CaMg5S6 (space group C2/m) by r²SCAN → static relative permittivity 15.3
Ba₂(C₃O₃N₃)(OCN) (space group P1̄), holes by HSE06 with spin–orbit coupling (remark: The holes are so heavy that they may hop rather than move in bands, which the calculation assumes) → Seebeck coefficient S at T = 600 K and doping concentration 1e+18 cm⁻³ 779 μV K⁻¹, Seebeck coefficient S at T = 600 K and doping concentration 1e+19 cm⁻³ 581 μV K⁻¹, Seebeck coefficient S at T = 600 K and doping concentration 1e+20 cm⁻³ 382 μV K⁻¹, Seebeck coefficient S at T = 600 K and doping concentration 1e+21 cm⁻³ 182 μV K⁻¹